Computed values

Task: estimate the r2SCAN+rVV10 result for ε-TaN-type TaN(10−11) covered by NiAl(110).
Answer: work of separation 2.76 J/m², work of adhesion (at most twice the metal's surface energy) 2.76 J/m², contact angle 67.7 degrees and spacing 1.55 Å

Task: estimate the r2SCAN+rVV10 result for LaZn(111) on top of Ni2In3(10-10).
Answer: work of separation 2.63 J/m², shortest distance across 2.40 Å and contact potential -0.687 eV

Task: estimate the r2SCAN+rVV10 with HSE06 band edges result for Fm-3m ZrB12(100) on F-43m AlP(110) (remark: this method failed a lab check: a barrier's change between two metals on one substrate).
Answer: electron barrier 1.00 eV and hole barrier 1.27 eV

Q: What does r²SCAN give for MnAl3 (Pnma)?
A: The shear modulus is 61 GPa and the Young's modulus is 149 GPa.

Task: estimate the r²SCAN result for Sr2YTaO6 (P21/c).
Answer: density 6.38 g/cm³, energy above competing phases -45 meV/atom and cohesive energy 6.74 eV/atom

Q: What does r2SCAN+rVV10 give for BaO(100) on top of Ba2NF(10-14)?
A: The work of separation is 0.991 J/m², the shortest distance across is 2.70 Å and the interface dipole is -0.167 eV.

Task: estimate the r2SCAN+rVV10 result for P63/mmc Ti(0001) on Immm CsS(011).
Answer: shortest distance across 2.34 Å and interface dipole 1.57 eV

Q: What does r2SCAN+rVV10 give for bcc W(110) on top of Pb2ZrTiO6(110) [perovskite (100)]?
A: The shortest distance across is 2.00 Å and the interface dipole is 1.64 eV.

Task: estimate the r2SCAN+rVV10 result for Mo3Ga(100) on top of Rb2S3(010).
Answer: shortest distance across 2.28 Å and interface dipole 0.767 eV

Task: estimate the r2SCAN+rVV10 with HSE06 band edges result for the CaF2(111)/Sb2Te3(0001) heterointerface.
Answer: valence offset (film less substrate) -5.27 eV and conduction offset (film less substrate) 4.01 eV

Task: estimate the r2SCAN+rVV10 result for a Bi2Te3/BiTeCl heterobilayer.
Answer: binding energy 10.6 meV/Å², spacing 3.44 Å and interface dipole -0.0282 eV

Task: estimate the HSE06 with r2SCAN's spin-orbit shift result for a CdBr2/HfSeS heterobilayer.
Answer: calculated lower sheet's gap 1.41 eV and calculated upper sheet's gap 4.38 eV

Task: estimate the r2SCAN+rVV10 result for R-3m B6P(0001) on P63/mmc MoSe2(0001).
Answer: work of separation 0.820 J/m², shortest distance across 2.19 Å and interface dipole 0.0550 eV

Task: estimate the HSE06 + spin-orbit coupling result for the interface of AlSb with AlxGa1−xSb (x = 0.625) grown on InAs0.6875Sb0.3125(001).
Answer: electron barrier from the first layer into the second -0.0342 eV, hole barrier from the first layer into the second -0.194 eV, calculated first layer's gap 1.44 eV and calculated second layer's gap 1.21 eV

Task: estimate the r2SCAN+rVV10 with HSE06 band edges result for the FeB(110)/PbS(100) interface (remark: this method failed a lab check: a barrier's change between two metals on one substrate).
Answer: hole barrier 0.361 eV

Task: estimate the r2SCAN+rVV10 with HSE06 band edges result for Pnma Pd3B(001) on Pnma NdRhO3(100) (remark: this method failed a lab check: a barrier's change between two metals on one substrate; 4f levels left out).
Answer: electron barrier 0.981 eV and hole barrier 1.28 eV

Task: estimate the r2SCAN+rVV10 result for Fm-3m La(111) on P63/mcm Zr5Si3(10-11).
Answer: work of separation 2.48 J/m², shortest distance across 2.94 Å and contact potential -0.126 eV

Q: What does r2SCAN+rVV10 with HSE06 band edges give for the LaYO3(110)/ZnO(11-20) heterointerface?
A: The valence offset (film less substrate) is 0.103 eV and the conduction offset (film less substrate) is 3.94 eV.

Q: What does r2SCAN+rVV10 with HSE06 band edges give for the Ag2BaGeS4(001)/KI(100) heterointerface?
A: The valence offset (film less substrate) is 1.85 eV and the conduction offset (film less substrate) is -1.23 eV.

Task: estimate the r2SCAN+rVV10 result for P-3m1 Sb2Te(0001) on Fm-3m TiN(100), fit 2.
Answer: work of separation 0.685 J/m², shortest distance across 3.02 Å and contact potential 1.70 eV

Task: estimate the r2SCAN+rVV10 result for FeNi3(110) on top of ZnWO4(110).
Answer: shortest distance across 1.92 Å and interface dipole -1.35 eV

Task: estimate the r2SCAN+rVV10 result for Rh(001) on ZrO2(210) (polar orthorhombic hafnia structure) (remark: this method failed a lab check: a work of adhesion's change between two substrates).
Answer: work of separation 1.73 J/m², work of adhesion (at most twice the metal's surface energy) 1.73 J/m² and contact angle 116 degrees

Task: estimate the r2SCAN+rVV10 with HSE06 band edges result for the ZnTe(110)/MnTiO3(10-14) heterointerface.
Answer: valence offset (film less substrate) 1.55 eV and conduction offset (film less substrate) 0.231 eV

Q: What does r2SCAN+rVV10 with HSE06 band edges give for the AgGaTe2(103)/hexagonal MoS2(0001) heterointerface?
A: The valence offset (film less substrate) is 0.615 eV and the conduction offset (film less substrate) is 0.227 eV.

Task: estimate the r2SCAN+rVV10 with HSE06 band edges result for the tetragonal ZrO2(001)/monoclinic HfZrO4(001) [ferroelectric hafnia (100)] heterointerface.
Answer: valence offset (film less substrate) -0.301 eV and conduction offset (film less substrate) -0.329 eV

Q: What does r2SCAN+rVV10 give for Pt(111) on top of cubic C(111), fit 4?
A: The shortest distance across is 2.09 Å.

Task: estimate the r2SCAN+rVV10 with HSE06 band edges result for the Li2CeN2(0001)/MgCl2(0001) heterointerface.
Answer: valence offset (film less substrate) 5.84 eV and conduction offset (film less substrate) 1.52 eV

Task: estimate the r2SCAN with HSE06 band edges result for Tl on top of InGaAs2(001) (remark: this method failed a lab check: a barrier's change between two contacts on one III–V crystal; this method failed a lab check: a barrier's change between two nitrides or other such compounds on Si or Ge).
Answer: electron barrier -0.0330 eV and hole barrier 0.552 eV

Task: estimate the r2SCAN+rVV10 result for Sr(10-11) on top of AlInP2(100) [zincblende (110)].
Answer: shortest distance across 2.88 Å and interface dipole -2.41 eV

Task: estimate the r2SCAN with HSE06 band edges result for AuGa2 on top of InAlAs2(110) (remark: this method failed a lab check: a barrier's change between two contacts on one III–V crystal; this method failed a lab check: a barrier's change between two nitrides or other such compounds on Si or Ge).
Answer: electron barrier 0.659 eV and hole barrier 0.701 eV

Task: estimate the r2SCAN+rVV10 result for the Ti(10-11)/monolayer ZrSe3 junction (remark: the sheet didn't stay whole).
Answer: unrelaxed work of separation 5.43 J/m², spacing 1.76 Å, work function of the contact 4.18 eV and change of vacuum level on adding the sheet 1.23 eV

Task: estimate the HSE06 + spin-orbit coupling result for GaAs0.3125Sb0.6875/CdS0.8125Se0.1875 on InP0.75Sb0.25(110) (remark: this method failed a lab check: barrier for electrons).
Answer: electron barrier from the first layer into the second -0.369 eV